DFT results

According to EV93, zirconium on the americium site in RbAmCO5 (P63/mmc, hexagonal) (x_Zr = 16.7%) has a net spin moment of the cell of 19.27 μB and a largest spin moment on one atom of 4.276 μB. At the DFT-HSE06 level, tungsten on the silicon site in ditantalum silicide (I4/mcm, tetragonal) (1 out of 8) shows a substitution energy of 3.4 eV. At the DFT-HSE06 level, a Rb2AuCl(10-10) slab (R-3m, rhombohedral) (8.1 Å thick) shows an ionization potential of 3.3 eV. At the r2SCAN+D4 level, CsRbAuP (Ama2) shows a volume of 33 Å³/atom.